Relaxed structures from a DFT study of Al on Si's site next to C on N's site in Si2N2O (Cmc21)

They can include metastable forms, forms that only their symmetry keeps from distorting, and reference structures, such as a clean host or a free molecule. Many lattices were held, and may come from another functional. Learned potentials proposed many of the starting structures, and made any amorphous part.

A supercell with the defect (1 Al, 1 C, 31 N, 16 O and 31 Si atoms), relaxed in r2SCAN:
80
Lattice="8.8847 5.501 0 4.4423 -8.2515 4.8559 4.4423 2.7505 -9.7118" pbc="T T T"
Si 7.318 -0.831 -7.278
Si 6.02 1.924 -7.266
Si 11.745 1.907 -7.29
Si 10.478 4.675 -7.306
O 8.896 4.313 -7.078
O 4.463 1.592 -6.967
N 10.825 6.187 -6.557
N 6.949 0.683 -6.532
N 10.795 0.684 -6.539
N 6.387 3.42 -6.478
N 11.394 3.429 -6.544
N 15.26 3.436 -6.526
Al 11.901 -1.747 -4.951
Si 6.015 -1.92 -4.852
Si 7.292 0.842 -4.851
Si 10.401 0.84 -4.86
Si 16.208 0.842 -4.855
Si 11.762 3.565 -4.871
Si 10.464 6.322 -4.88
Si 5.982 3.576 -4.815
O 8.894 -4.249 -4.638
O 8.845 1.247 -4.623
O 13.328 3.908 -4.603
O 13.513 -1.427 -4.539
N 6.374 -3.439 -4.106
C 11.372 -3.426 -4.094
N 6.962 -0.684 -4.107
N 15.996 -0.691 -4.113
N 10.747 -0.64 -4.068
N 6.335 2.055 -4.086
N 11.376 2.061 -4.111
N 10.82 4.802 -4.136
Si 10.471 4.66 -2.465
Si 6.003 -3.581 -2.432
Si 7.316 -0.832 -2.428
Si 10.44 -0.818 -2.412
Si 16.231 -0.821 -2.42
Si 6.01 1.913 -2.404
Si 11.749 1.907 -2.438
Si 11.759 -3.577 -2.324
O 13.319 1.577 -2.184
O 8.902 4.358 -2.181
O 8.875 -1.179 -2.129
O 4.442 1.574 -2.139
N 6.951 -4.81 -1.688
N 6.352 -2.057 -1.699
N 1.951 0.673 -1.718
N 6.957 0.677 -1.673
N 10.823 0.686 -1.654
N 6.431 3.417 -1.67
N 11.387 3.426 -1.687
N 11.373 -2.057 -1.635
Si 1.525 0.778 -0.067
Si 7.295 -4.664 -0.005
Si 2.869 -1.933 -0.013
Si 5.99 -1.909 -0.025
Si 11.755 -1.916 0.032
Si 7.331 0.815 -0.002
Si 10.464 0.827 0.014
Si 6.114 3.604 0.012
O 4.423 -1.542 0.238
O 8.862 -4.302 0.259
O 13.335 -1.6 0.25
O 8.896 1.151 0.267
N 6.975 -6.209 0.707
N 6.319 -3.429 0.699
N 1.911 -0.7 0.744
N 6.944 -0.695 0.744
N 6.417 2.065 0.743
N 11.386 -3.437 0.767
N 10.833 -0.677 0.777
N 11.396 2.068 0.757
Si 7.325 -6.301 2.395
Si 6.006 -3.582 2.387
Si 11.769 -3.582 2.434
Si 10.447 -0.831 2.443
O 4.439 -3.921 2.681
O 8.876 -1.172 2.682
N 7.006 -4.772 3.024
N 11.388 -2.071 3.189

A supercell with the defect (1 Al, 1 C, 31 N, 16 O and 31 Si atoms), relaxed in HSE06:
80
Lattice="8.8847 5.501 0 4.4423 -8.2515 4.8559 4.4423 2.7505 -9.7118" pbc="T T T"
Si 7.314 -0.828 -7.276
Si 6.022 1.926 -7.265
Si 11.744 1.908 -7.287
Si 10.482 4.676 -7.308
O 8.894 4.334 -7.104
O 4.463 1.611 -6.976
N 10.836 6.183 -6.554
N 6.937 0.681 -6.527
N 10.811 0.677 -6.531
N 6.397 3.418 -6.472
N 11.381 3.425 -6.54
N 15.27 3.433 -6.521
Al 11.899 -1.733 -4.957
Si 6.017 -1.921 -4.85
Si 10.404 0.836 -4.855
Si 16.211 0.844 -4.853
Si 11.759 3.562 -4.871
Si 10.465 6.319 -4.88
Si 7.29 0.841 -4.85
Si 5.983 3.573 -4.811
O 8.901 -4.257 -4.64
O 8.845 1.232 -4.634
O 13.328 3.89 -4.613
O 13.514 -1.45 -4.547
N 6.388 -3.434 -4.101
C 11.365 -3.424 -4.091
N 6.949 -0.679 -4.102
N 15.989 -0.685 -4.109
N 10.747 -0.641 -4.065
N 6.346 2.059 -4.08
N 11.366 2.065 -4.107
N 10.831 4.806 -4.133
Si 10.474 4.658 -2.466
Si 6.005 -3.579 -2.431
Si 7.312 -0.829 -2.426
Si 10.438 -0.811 -2.413
Si 16.229 -0.819 -2.419
Si 6.012 1.917 -2.402
Si 11.748 1.909 -2.438
Si 11.758 -3.574 -2.308
O 13.32 1.593 -2.197
O 8.903 4.373 -2.193
O 8.873 -1.159 -2.135
O 4.441 1.594 -2.15
N 6.941 -4.814 -1.683
N 6.363 -2.06 -1.694
N 1.963 0.666 -1.715
N 6.944 0.674 -1.667
N 6.443 3.416 -1.667
N 11.378 3.422 -1.683
N 11.357 -2.059 -1.63
N 10.835 0.684 -1.649
Si 1.523 0.76 -0.073
Si 7.292 -4.667 -0.003
Si 2.867 -1.937 -0.012
Si 5.992 -1.911 -0.023
Si 11.751 -1.916 0.034
Si 7.33 0.812 -0.001
Si 10.468 0.825 0.016
Si 6.12 3.603 0.013
O 4.423 -1.559 0.229
O 13.333 -1.62 0.235
O 8.861 -4.322 0.253
O 8.897 1.132 0.257
N 6.961 -6.206 0.71
N 6.331 -3.425 0.704
N 1.921 -0.699 0.748
N 6.432 2.069 0.747
N 11.374 -3.433 0.771
N 6.933 -0.691 0.75
N 10.844 -0.673 0.783
N 11.386 2.071 0.762
Si 7.321 -6.302 2.393
Si 6.005 -3.58 2.387
Si 11.768 -3.579 2.435
Si 10.45 -0.828 2.446
O 4.436 -3.902 2.67
O 8.878 -1.155 2.673
N 6.988 -4.78 3.029
N 11.383 -2.072 3.194

A supercell with the defect (1 Al, 1 C, 31 N, 16 O and 31 Si atoms), relaxed in PBEsol:
80
Lattice="8.8847 5.501 0 4.4423 -8.2515 4.8559 4.4423 2.7505 -9.7118" pbc="T T T"
Si 7.326 -0.839 -7.279
Si 6.015 1.918 -7.27
Si 11.748 1.902 -7.293
Si 10.47 4.669 -7.31
O 8.895 4.274 -7.06
O 4.463 1.552 -6.946
N 11.41 3.432 -6.554
N 10.806 6.19 -6.565
N 6.968 0.686 -6.542
N 10.774 0.687 -6.549
N 6.368 3.423 -6.488
N 15.242 3.438 -6.534
Al 11.911 -1.745 -4.954
Si 6.01 -1.915 -4.854
Si 7.295 0.849 -4.854
Si 10.392 0.846 -4.865
Si 16.211 0.847 -4.857
Si 11.767 3.569 -4.875
Si 10.46 6.327 -4.882
Si 5.976 3.583 -4.818
O 8.893 -4.216 -4.626
O 8.843 1.285 -4.603
O 13.327 3.943 -4.58
O 13.515 -1.382 -4.51
N 6.355 -3.443 -4.114
C 11.379 -3.417 -4.105
N 6.979 -0.687 -4.117
N 16.019 -0.696 -4.121
N 10.736 -0.643 -4.078
N 6.314 2.052 -4.095
N 11.391 2.056 -4.12
N 10.801 4.797 -4.145
Si 10.466 4.655 -2.467
Si 5.998 -3.588 -2.434
Si 7.323 -0.839 -2.433
Si 10.438 -0.828 -2.414
Si 16.235 -0.828 -2.421
Si 6.005 1.906 -2.406
Si 11.753 1.899 -2.44
Si 11.76 -3.582 -2.339
O 13.319 1.54 -2.163
O 8.902 4.325 -2.156
O 8.877 -1.219 -2.114
O 4.443 1.533 -2.117
N 6.97 -4.808 -1.695
N 6.334 -2.053 -1.71
N 1.936 0.677 -1.728
N 6.979 0.68 -1.684
N 10.803 0.687 -1.663
N 6.41 3.42 -1.678
N 11.404 3.427 -1.695
N 11.394 -2.055 -1.641
Si 1.525 0.793 -0.066
Si 7.3 -4.658 -0.006
Si 2.874 -1.926 -0.015
Si 5.983 -1.903 -0.03
Si 11.762 -1.911 0.03
Si 7.336 0.821 -0.005
Si 10.459 0.832 0.013
Si 6.106 3.612 0.011
O 8.861 -4.262 0.279
O 13.337 -1.564 0.278
O 4.423 -1.502 0.257
O 8.896 1.188 0.293
N 6.997 -6.214 0.698
N 6.296 -3.433 0.687
N 1.893 -0.702 0.735
N 6.961 -0.698 0.735
N 6.396 2.063 0.732
N 11.417 2.065 0.749
N 11.404 -3.442 0.758
N 10.815 -0.68 0.77
Si 7.335 -6.306 2.393
Si 6.003 -3.588 2.382
Si 11.772 -3.588 2.432
Si 10.44 -0.837 2.442
O 4.442 -3.962 2.705
O 8.874 -1.207 2.705
N 7.04 -4.761 3.008
N 11.4 -2.07 3.181

A supercell with the defect (1 Al, 1 C, 31 N, 16 O and 31 Si atoms), relaxed in RPBE:
80
Lattice="8.8847 5.501 0 4.4423 -8.2515 4.8559 4.4423 2.7505 -9.7118" pbc="T T T"
Si 7.334 -0.849 -7.28
Si 6.008 1.905 -7.271
Si 11.754 1.893 -7.294
Si 10.464 4.661 -7.31
O 8.895 4.224 -7.041
O 4.462 1.497 -6.932
N 10.75 0.691 -6.557
N 11.437 3.437 -6.563
N 10.78 6.196 -6.574
N 6.997 0.69 -6.549
N 6.339 3.426 -6.498
N 15.218 3.443 -6.543
Al 11.92 -1.732 -4.954
Si 6.006 -1.906 -4.855
Si 7.303 0.857 -4.854
Si 10.388 0.854 -4.865
Si 16.219 0.854 -4.857
Si 11.773 3.579 -4.875
Si 10.452 6.337 -4.883
Si 5.969 3.591 -4.819
O 8.895 -4.169 -4.608
O 8.845 1.333 -4.586
O 13.328 3.993 -4.564
O 13.518 -1.319 -4.503
N 10.775 4.794 -4.154
C 11.403 -3.421 -4.111
N 7.005 -0.691 -4.125
N 16.047 -0.702 -4.13
N 10.711 -0.65 -4.087
N 6.29 2.047 -4.103
N 11.416 2.052 -4.128
N 15.216 2.053 -4.123
Si 10.46 4.645 -2.468
Si 5.993 -3.598 -2.435
Si 7.328 -0.848 -2.432
Si 10.43 -0.836 -2.417
Si 16.242 -0.838 -2.424
Si 5.998 1.898 -2.407
Si 11.76 1.891 -2.441
Si 11.766 -3.594 -2.337
O 8.877 -1.269 -2.098
O 4.441 1.486 -2.1
O 13.32 1.489 -2.148
O 8.902 4.268 -2.144
N 6.997 -4.803 -1.704
N 11.418 -2.051 -1.653
N 6.309 -2.049 -1.717
N 1.909 0.682 -1.736
N 7.003 0.685 -1.692
N 10.776 0.693 -1.672
N 6.381 3.426 -1.686
N 11.431 3.433 -1.704
Si 1.516 0.8 -0.066
Si 7.306 -4.65 -0.006
Si 2.882 -1.917 -0.016
Si 5.978 -1.894 -0.029
Si 11.766 -1.902 0.027
Si 7.34 0.833 -0.005
Si 10.452 0.843 0.012
Si 6.095 3.627 0.01
O 8.861 -4.214 0.295
O 4.424 -1.454 0.274
O 13.335 -1.512 0.293
O 8.894 1.243 0.309
N 7.019 -6.217 0.69
N 6.272 -3.437 0.68
N 11.428 -3.447 0.747
N 1.869 -0.707 0.727
N 6.986 -0.701 0.726
N 6.363 2.061 0.722
N 11.443 2.06 0.741
N 10.787 -0.685 0.759
Si 7.339 -6.314 2.392
Si 5.999 -3.599 2.383
Si 11.778 -3.598 2.429
Si 10.435 -0.846 2.441
O 4.444 -4.016 2.72
O 8.875 -1.257 2.721
N 7.066 -4.756 3
N 11.428 -2.066 3.172
